{"compound": "Cs2TeS2", "space_group": "Cmc21, No. 36", "method": "GGA-PBEsol", "ΔHf [eV atom⁻¹]": -0.88}
{"compound": "Al2SrS2Se2", "space_group": "Cccm, No. 66", "method": "GGA-PBEsol", "ΔHf [eV atom⁻¹]": -1.37}
{"compound": "CdZn2PBr3", "space_group": "Pm", "method": "r²SCAN", "ΔHf [eV atom⁻¹]": -0.85}
{"compound": "Nb3Ru4Cu", "space_group": "I4/mmm", "method": "r²SCAN", "ΔHf [eV atom⁻¹]": -0.28}
{"compound": "PtFrH", "space_group": "Cmcm, No. 63", "method": "HSE", "ΔHf [eV atom⁻¹]": -0.32}
{"compound": "Ag2AuIn", "space_group": "P4/mmm", "method": "HSE", "remark": "doubtful: it includes the strain energy of another functional's geometry", "ΔHf [eV atom⁻¹]": -0.13}
{"compound": "PbIn2GeTe2", "space_group": "Cm, No. 8", "method": "DFT-LDA", "ΔHf [eV atom⁻¹]": -0.08}
{"compound": "PtCs2S2", "space_group": "Immm, No. 71", "method": "r²SCAN+SOC", "ΔHf [eV atom⁻¹]": -1.11}